Simulation summary

Si4O5N2/Si(001) stack, O atom (bonded to 2 Si at 1.60 to 1.61 Å with an angle of 164°; 3.5 Å from the defect's centre; 0.6 Å into the amorphous Si4O5N2 from the interface) at a Si dangling bond (backed by three Si, a model of the Pb1 centre) with added SH (charge 0; 0.4 Å into the Si from the interface) in a stack; r2SCAN ΔSCF on HSE06 geometries (remark: atoms' shifts narrowly missed their lab check; one small model of the interface); core-level O 1s binding-energy shift (relative to the same atom without the defect) 0.11 eV
amorphous 2:1:3 indium-gallium-zinc oxide, O atom (of a hydroxyl; neighbours Zn at 2.06 Å (which has 4 O), In at 2.17 Å (5 O), In at 2.50 Å (6 O); H at 0.985 Å; 0.98 Å from the defect) at two interstitial H from a split H2 (charge 0; as one H on metal and a hydroxyl; the metals nearest to either H are Zn at 1.7 Å, Zn at 1.8 Å, Zn at 2.2 Å, In at 2.6 Å and In at 2.8 Å); HSE06 ΔSCF on r2SCAN geometries (remark: a learned potential made the glass); core-level O 1s binding-energy shift (relative to its element's mean in the defect-free film) 1.55 eV
bare (100)-oriented copper surface, O atom (bonded to C, and to Cu of the surface) of intact adsorbed acetic acid, surface coverage 0.99 nm⁻²; RPBE ΔSCF on r2SCAN+rVV10 geometries (remark: not checked against measurements); core-level O 1s binding-energy shift (relative to O bonded to C in gaseous AcOH, after adding the adsorbate-free surface's work function) -1.51 eV
amorphous 3:2:1 indium-gallium-zinc oxide, O atom (neighbours Ga at 1.86 Å (which has 5 O), Zn at 1.88 Å (3 O), In at 2.05 Å (5 O); 3.65 Å from the defect) at an O vacancy holding one H (charge +1; as H on metal; the missing O was bonded to 1 Ga and 3 Zn; nearest metals Ga at 1.8 Å, Zn at 2.1 Å, Zn at 2.4 Å, Zn at 2.5 Å and In at 3.2 Å); HSE06 ΔSCF on r2SCAN geometries (remark: not checked against measurements; a learned potential made the glass; without the cell's charged background, about 0.2 eV higher per unit of positive charge); core-level O 1s binding-energy shift (relative to its element's mean in the defect-free film) 0.48 eV
Cl-terminated Si(100)-(2×1) (one Cl per dimer atom), O atom (in CH2O; bonded to C, and to Si of the surface) of reacted HCHO (inserted into a surface Si-Si bond), surface coverage 0.85 nm⁻²; PBEsol ΔSCF on r2SCAN+rVV10 geometries (remark: not checked against measurements; other products may be lower); core-level O 1s binding-energy shift (relative to O bonded to C in gaseous HCHO) -2.22 eV
HfO2/GaN(0001) interface, O atom (bonded to 1 Ga at 1.97 Å and 2 Hf at 2.05 to 2.11 Å; 2.3 Å from the defect's centre; 1.0 Å into the amorphous HfO2 from the interface at the Ga face (0001) of GaN) at an O vacancy (charge +2; 2.5 Å into the amorphous HfO2 from the interface at the Ga face (0001) of GaN) in a stack; PBEsol ΔSCF on HSE06 geometries (remark: atoms' shifts narrowly missed their lab check; one small model of the interface); core-level O 1s binding-energy shift (relative to the mean line inside the amorphous HfO2 without the defect) 0.75 eV; initial-state part of the O 1s shift (relative to the mean line inside the amorphous HfO2 without the defect) 0.83 eV; final-state (screening) part of the O 1s shift (relative to the mean line inside the amorphous HfO2 without the defect) -0.08 eV
Ga2O3 with an amorphous structure, O atom (of a hydroxyl; neighbours Ga at 1.96 Å (which has 5 O), Ga at 1.99 Å (5 O); H at 0.988 Å; 0.99 Å from the defect) at interstitial H (charge -1; as a hydroxyl; nearest metals Ga at 2.4 Å, Ga at 2.6 Å, Ga at 2.6 Å, Ga at 2.7 Å and Ga at 2.8 Å); LAK ΔSCF on r2SCAN geometries (remark: a learned potential made the glass; metals trap two of the electrons; includes a lasting rearrangement of the glass; without the cell's charged background, about 0.2 eV higher per unit of positive charge); core-level O 1s binding-energy shift (relative to its element's mean in the defect-free film) 0.23 eV
HfSiO4 on Si(001), O atom (bonded to 1 Si at 1.62 Å and 1 Hf at 1.94 Å with an angle of 178°; 2.1 Å from the defect's centre; 0.5 Å into the amorphous HfSiO4 from the interface) at an O vacancy (charge 0; 0.4 Å into the amorphous HfSiO4 from the interface) in a stack; PBEsol ΔSCF on HSE06 geometries (remark: atoms' shifts narrowly missed their lab check; one small model of the interface); core-level O 1s binding-energy shift (relative to the mean line inside the amorphous HfSiO4 without the defect) -0.58 eV; initial-state part of the O 1s shift (relative to the mean line inside the amorphous HfSiO4 without the defect) 0.12 eV; final-state (screening) part of the O 1s shift (relative to the mean line inside the amorphous HfSiO4 without the defect) -0.70 eV
amorphous In-Ga-Zn oxide (In:Ga:Zn = 1:3:2), O atom (neighbours Ga at 1.86 Å (which has 4 O), Zn at 2.03 Å (4 O), Zn at 2.11 Å (4 O), In at 2.27 Å (6 O)), defect-free, quenched sample 8; HSE06 ΔSCF on r2SCAN geometries (remark: not checked against measurements; a learned potential made the glass); core-level O 1s binding-energy shift (relative to its element's mean in the defect-free film) 0.16 eV
pristine GaAs (110) facet, O atom (bonded to H and C, and to Ga of the surface) of intact adsorbed iPrOH, surface coverage 0.74 nm⁻²; HSE06 ΔSCF on r2SCAN+rVV10 geometries (remark: not checked against measurements); core-level O 1s binding-energy shift (relative to O bonded to H and C in gaseous iPrOH) -0.27 eV
amorphous InZnO_x (In/Zn = 1/5), O atom (neighbours Zn at 1.89 Å (which has 4 O), Zn at 1.95 Å (4 O), Zn at 1.97 Å (4 O), Zn at 2.07 Å (4 O); 3.86 Å from the defect) at an O vacancy (charge 0; the missing O was bonded to 2 In and 2 Zn; nearest metals In at 1.5 Å, Zn at 2.0 Å, In at 2.5 Å, Zn at 2.5 Å and Zn at 3.3 Å); LAK ΔSCF on r2SCAN geometries (remark: not checked against measurements; a learned potential made the glass; includes a lasting rearrangement of the glass); core-level O 1s binding-energy shift (relative to its element's mean in the defect-free film) -0.05 eV
monoclinic HfO2 (P21/c), La on Hf's site next to interstitial Li, charge 0, atom: O with 1 Li at 1.97 Å, 2 Hf at 2.00 to 2.09 Å, 1 La at 2.28 Å and 1 O at 2.56 Å, 2.0 Å from the defect; PBEsol ΔSCF on r2SCAN geometries (remark: such values missed their lab check); core-level O 1s binding-energy shift (relative to the same site in the perfect crystal) -0.05 eV; core-level O 1s binding-energy shift (relative to the mean over O's sites in the perfect crystal) -0.28 eV
a-Al2O3/a-In3GaZn2O8 stack, O atom (bonded to 1 H at 0.97 Å and 3 Al at 1.91 to 1.99 Å; bonded to the added H; 4.6 Å into the amorphous Al2O3 from the interface) at interstitial H (charge +1; 3.6 Å into the amorphous Al2O3 from the interface) in a stack; HSE06 ΔSCF (remark: atoms' shifts narrowly missed their lab check; one small model of the interface; includes a wider rearrangement of the stack); core-level O 1s binding-energy shift (relative to the same atom without the defect) 3.36 eV
a-ZrO2 between two TiN(001) contacts (5.2 extra O/nm²), O atom (bonded to 3 Zr at 2.00 to 2.25 Å; 1.9 Å from the defect's centre; 5.3 Å into the amorphous ZrO2 from the electrode's outer plane) at an O vacancy (4.1 Å into the amorphous ZrO2 from the electrode's outer plane) in a stack; LAK ΔSCF on r2SCAN geometries (remark: atoms' shifts narrowly missed their lab check; one small model of the interface; includes a wider rearrangement of the stack; atoms move off their sites; a lower structure may be missing); core-level O 1s binding-energy shift (relative to the same atom without the defect) 0.41 eV
hydroxylated hexagonal La2O3(0001), with 10.0 OH per nm², surface O atom (bonded to O and 5 La; 3.4 Å below the adsorbate-free surface's top heavy atom) beside reacted Cl2 (split into 2 × Cl (on La)), coverage 0.83 per nm²; PBEsol ΔSCF on r2SCAN+rVV10 geometries (remark: its lab check passed, but had no case like this; one of several forms of this termination; the surface is metastable, as it has a lower form; the substrate's O line converged slowly; other products may be lower; a little less sure, as it converged slowly); core-level O 1s binding-energy shift (relative to the substrate's own line) 2.81 eV
amorphous Ga-Zn oxide (Ga:Zn = 1:2), O atom (neighbours Ga at 1.86 Å (which has 5 O), Zn at 1.96 Å (4 O), Zn at 2.00 Å (3 O); 3.05 Å from the defect) at interstitial H (charge -1; as H on metal; nearest metals Zn at 1.7 Å, Zn at 1.8 Å, Zn at 2.7 Å, Zn at 3.0 Å and Zn at 3.3 Å); LAK ΔSCF on r2SCAN geometries (remark: not checked against measurements; a learned potential made the glass; usually not the lowest form at this charge; includes a lasting rearrangement of the glass; without the cell's charged background, about 0.2 eV higher per unit of positive charge); core-level O 1s binding-energy shift (relative to its element's mean in the defect-free film) -0.58 eV
amorphous InZnO_x (In/Zn = 2/1), O atom (neighbours In at 2.04 Å (which has 5 O), In at 2.16 Å (5 O), In at 2.17 Å (5 O)), melt-quench model no. 7, without defects; LAK ΔSCF on r2SCAN geometries (remark: not checked against measurements; a learned potential made the glass); core-level O 1s binding-energy shift (relative to its element's mean in the defect-free film) -0.10 eV
alpha-alumina (R-3c, no. 167), yttrium dopant on an aluminum site neighboring a gallium dopant on an aluminum site, charge 0, atom: O with 2 Al at 1.83 to 1.85 Å, 1 Ga at 2.04 Å and 1 Y at 2.28 Å, 2.0 Å from the defect; PBEsol ΔSCF on r2SCAN geometries (remark: such values missed their lab check); core-level O 1s binding-energy shift (relative to the perfect crystal) -0.50 eV
a-Al2O3/a-SiO2 stack, O atom (bonded to 2 Si at 1.62 to 1.63 Å with an angle of 136°; 4.8 Å from the defect's centre; 2.6 Å into the amorphous SiO2 from the interface) at an O vacancy (charge 0; 4.8 Å into the amorphous SiO2 from the interface) in a stack; HSE06 ΔSCF (remark: atoms' shifts narrowly missed their lab check; one small model of the interface; includes this model's interface dipole); core-level O 1s binding-energy shift (relative to the mean line inside the amorphous Al2O3 without the defect) 0.68 eV
amorphous HfO2 on amorphous InGaZnO4, O atom (bonded to 3 Hf at 2.02 to 2.15 Å; 0.5 Å from the defect's centre; 2.3 Å into the amorphous HfO2 from the interface) at an O vacancy (charge +2; 1.9 Å into the amorphous HfO2 from the interface) in a stack; HSE06 ΔSCF (remark: atoms' shifts narrowly missed their lab check; one small model of the interface; includes a wider rearrangement of the stack; atoms move off their sites; the defect has rebonded away from its first site); core-level O 1s binding-energy shift (relative to the mean line inside the amorphous HfO2 without the defect) 0.49 eV
amorphous InZnO_x (In/Zn = 1/3), O atom (of a hydroxyl; neighbours Zn at 1.97 Å (which has 4 O), Zn at 2.07 Å (4 O), In at 2.27 Å (5 O); H at 0.969 Å; 0.97 Å from the defect) at interstitial H (charge +1; as a hydroxyl; nearest metals Zn at 2.4 Å, Zn at 2.5 Å, Zn at 2.7 Å, In at 2.8 Å and Zn at 3.0 Å); LAK ΔSCF on r2SCAN geometries (remark: a learned potential made the glass; without the cell's charged background, about 0.2 eV higher per unit of positive charge); core-level O 1s binding-energy shift (relative to its element's mean in the defect-free film) 2.73 eV
amorphous InGaZnO4 with a low mass density of 5.24 g cm⁻³, O atom (of a hydroxyl; neighbours Zn at 1.90 Å (which has 4 O), In at 2.14 Å (5 O); H at 0.972 Å; 0.97 Å from the defect) at interstitial H (charge +1; as a hydroxyl; nearest metals Zn at 2.5 Å, In at 2.7 Å, Zn at 3.0 Å, Zn at 3.1 Å and Ga at 3.4 Å); HSE06 ΔSCF on r2SCAN geometries (remark: a learned potential made the glass; includes a lasting rearrangement of the glass; without the cell's charged background, about 0.2 eV higher per unit of positive charge); core-level O 1s binding-energy shift (relative to its element's mean in the defect-free film) 0.95 eV
amorphous HfO2 on amorphous SiO2, O atom (bonded to 1 H at 1.01 Å, 1 Si at 1.65 Å and 1 Hf at 2.24 Å; bonded to the added H; 0.2 Å into the amorphous HfO2 from the interface) at interstitial H (charge +1; 0.1 Å into the amorphous SiO2 from the interface) in a stack; HSE06 ΔSCF (remark: atoms' shifts narrowly missed their lab check; one small model of the interface); core-level O 1s binding-energy shift (relative to the mean line inside the amorphous HfO2 without the defect) 2.68 eV
a-HfO2/a-InGaZn4O7 stack, O atom (bonded to 2 Zn at 1.95 to 1.97 Å and 1 Hf at 2.06 Å; 3.1 Å from the defect's centre; 0.5 Å into the amorphous InGaZn4O7 from the interface) at an O vacancy (charge 0; 2.7 Å into the amorphous InGaZn4O7 from the interface) in a stack; PBEsol ΔSCF on HSE06 geometries (remark: atoms' shifts narrowly missed their lab check; one small model of the interface); core-level O 1s binding-energy shift (relative to the mean line inside the amorphous InGaZn4O7 without the defect) -0.24 eV; initial-state part of the O 1s shift (relative to the mean line inside the amorphous InGaZn4O7 without the defect) -0.35 eV; final-state (screening) part of the O 1s shift (relative to the mean line inside the amorphous InGaZn4O7 without the defect) 0.11 eV